[r²SCAN] Ca3Rh2Zn4 [C2/m, #12]: mean Bader basin volume (Ca) = 14.2 Å³, mean Bader basin volume (Rh) = 26.4 Å³, mean Bader basin volume (Zn) = 21.9 Å³